Calculated properties

Within rev-vdW-DF2, an ordered monolayer of the carboxylic acid C12H22O2 (R-COOH → RCOO* + ½ H2, R = undec-10-enyl) on clean tantalum (110) surface (areal density 5.21 nm⁻², 2-molecule supercell) (remark: not checked against measurements) is found to have a φ (uncoated substrate) of 5.02 eV.
An ordered monolayer of the thiol C12H10S (R-SH → RS* + ½ H2, R = biphenyl-4-yl) on bare Al(111) (3.63 molecules per nm², 1 per cell) was studied in BEEF-vdW on rev-vdW-DF2 geometries (remark: not checked against measurements), where its φ (uncoated substrate) equals 4.29 eV.
An ordered monolayer of the thiol C12H23F3S (R-SH → RS* + ½ H2, R = 12,12,12-trifluorododecyl) on clean nickel (111) surface (areal density 4.81 nm⁻², 1-molecule supercell) was studied in optB88-vdW on rev-vdW-DF2 geometries (remark: not checked against measurements; noisy by about 0.05 eV), where its φ (uncoated substrate) equals 5.39 eV.
An ordered monolayer of the sulfonic acid C6H6O3S (R-SO3H → RSO3* + ½ H2, R = phenyl) on clean copper (100) surface (areal density 3.94 nm⁻², 2-molecule supercell) was studied in optB88-vdW on rev-vdW-DF2 geometries (remark: not checked against measurements; noisy by about 0.05 eV), where its φ (uncoated substrate) equals 4.83 eV.